{"formula": "BaCoO2H", "sg": "P4/mmm, no. 123", "xc": "DFT (PBEsol)", "transverse wave speed cT in a polycrystalline solid [km s⁻¹]": 3.379, "Debye temperature from elastic constants [K]": 498.4}
{"formula": "CaPbMo2O8", "sg": "I-4, no. 82", "xc": "DFT (PBEsol)", "transverse wave speed cT in a polycrystalline solid [km s⁻¹]": 2.330, "Debye temperature from elastic constants [K]": 324.2}
{"formula": "K2AgAuSe2", "sg": "C2/m, no. 12", "case": "fixed K2AgAuS2 cell", "xc": "r2SCAN meta-GGA", "transverse wave speed cT in a polycrystalline solid [km s⁻¹]": 1.405, "Debye temperature from elastic constants [K]": 156.8}
{"formula": "Sr2FeCuP2", "sg": "P-6m2", "xc": "DFT (PBEsol)", "remark": "not the ground state", "transverse wave speed cT in a polycrystalline solid [km s⁻¹]": 2.837, "Debye temperature from elastic constants [K]": 346.0}
{"formula": "Cu2ZnSnSe2Te2", "sg": "P1, no. 1", "case": "ordered P1 structure with 50% unlike-atom pairs", "xc": "PET-OMat-S (machine-learned potential)", "transverse wave speed cT in a polycrystalline solid [km s⁻¹]": 1.701, "Debye temperature from elastic constants [K]": 190.4}
{"formula": "TiV2Mo", "sg": "Immm", "case": "on the lattice of TiV2Cr", "xc": "DFT (PBEsol)", "transverse wave speed cT in a polycrystalline solid [km s⁻¹]": 2.901, "Debye temperature from elastic constants [K]": 412.1}
{"formula": "niobium diboride", "sg": "P6_3/mmc, no. 194", "case": "fixed WB2 cell", "xc": "HSE06 hybrid DFT", "remark": "doubtful", "transverse wave speed cT in a polycrystalline solid [km s⁻¹]": 6.225, "Debye temperature from elastic constants [K]": 982.7, "lab value": "unstrained NbB2 (P6/mmm): Debye temperature = 701 K"}
{"formula": "Cr7Pb", "sg": "I4/mmm, no. 139", "case": "fixed Cr7Ga cell", "xc": "r2SCAN meta-GGA", "remark": "doubtful", "transverse wave speed cT in a polycrystalline solid [km s⁻¹]": 3.471, "Debye temperature from elastic constants [K]": 481.8}
{"formula": "Cu2HgGeTe4", "sg": "Aem2", "xc": "PET-MAD-S 1.6 (machine-learned potential)", "transverse wave speed cT in a polycrystalline solid [km s⁻¹]": 1.604, "Debye temperature from elastic constants [K]": 174.4}
{"formula": "Mg2SbP3", "sg": "Cmc21", "xc": "DFT (PBEsol)", "transverse wave speed cT in a polycrystalline solid [km s⁻¹]": 2.609, "Debye temperature from elastic constants [K]": 299.2}
{"formula": "Sr2GaSe4", "sg": "P2_1/c, no. 14", "xc": "r2SCAN meta-GGA", "transverse wave speed cT in a polycrystalline solid [km s⁻¹]": 1.915, "Debye temperature from elastic constants [K]": 209.6}
{"formula": "MnFePd2", "sg": "I4/mmm, no. 139", "case": "fixed TiFePd2 cell", "xc": "HSE06 hybrid DFT", "transverse wave speed cT in a polycrystalline solid [km s⁻¹]": 2.313, "Debye temperature from elastic constants [K]": 316.9}
{"formula": "AsNO", "sg": "Cc, no. 9", "case": "fixed PNO cell", "xc": "DFT (PBEsol)", "transverse wave speed cT in a polycrystalline solid [km s⁻¹]": 1.969, "Debye temperature from elastic constants [K]": 283.6}
{"formula": "TiV2W", "sg": "Immm, no. 71", "xc": "r2SCAN meta-GGA", "transverse wave speed cT in a polycrystalline solid [km s⁻¹]": 2.691, "Debye temperature from elastic constants [K]": 366.3}
{"formula": "AsS2", "sg": "Pa-3, no. 205", "xc": "r2SCAN+D3(BJ)", "transverse wave speed cT in a polycrystalline solid [km s⁻¹]": 2.127, "Debye temperature from elastic constants [K]": 269.1}
{"formula": "AuAg", "sg": "I4_1/amd, no. 141", "case": "input cell in Fddd, No. 70", "xc": "BEEF-vdW", "transverse wave speed cT in a polycrystalline solid [km s⁻¹]": 1.344, "Debye temperature from elastic constants [K]": 170.6}
{"formula": "KBiSSe", "sg": "Cm", "xc": "PET-OMAD-S+D3(BJ) (machine-learned potential)", "transverse wave speed cT in a polycrystalline solid [km s⁻¹]": 2.084, "Debye temperature from elastic constants [K]": 230.3}
{"formula": "Pd8Mn", "sg": "I4/mmm, no. 139", "xc": "DFT (PBEsol)", "transverse wave speed cT in a polycrystalline solid [km s⁻¹]": 2.359, "Debye temperature from elastic constants [K]": 324.2}
{"formula": "Co4Mn3Fe", "sg": "Im-3m, no. 229", "xc": "r2SCAN meta-GGA", "transverse wave speed cT in a polycrystalline solid [km s⁻¹]": 3.787, "Debye temperature from elastic constants [K]": 555.8}
{"formula": "LiGaSnSe4", "sg": "Ama2, no. 40", "xc": "PET-OMAD-S (machine-learned potential)", "transverse wave speed cT in a polycrystalline solid [km s⁻¹]": 1.662, "Debye temperature from elastic constants [K]": 187.4}
{"formula": "CsK2Au3Sb2", "sg": "R-3m, no. 166", "xc": "DFT (PBEsol)", "transverse wave speed cT in a polycrystalline solid [km s⁻¹]": 1.284, "Debye temperature from elastic constants [K]": 135.8}
{"formula": "Ni3AuSn2", "sg": "P6_3/mmc, no. 194", "xc": "MACE-MPA-0 (machine-learned potential)", "transverse wave speed cT in a polycrystalline solid [km s⁻¹]": 2.202, "Debye temperature from elastic constants [K]": 285.3}
{"formula": "InAl4P4As", "sg": "Imm2, no. 44", "xc": "r2SCAN meta-GGA", "transverse wave speed cT in a polycrystalline solid [km s⁻¹]": 3.794, "Debye temperature from elastic constants [K]": 449.2}
{"formula": "FeCo2Al3", "sg": "I4/mmm, no. 139", "case": "ordered I4/mmm structure with 67% unlike-atom pairs", "xc": "EAM (force field)", "transverse wave speed cT in a polycrystalline solid [km s⁻¹]": 2.632, "Debye temperature from elastic constants [K]": 374.4}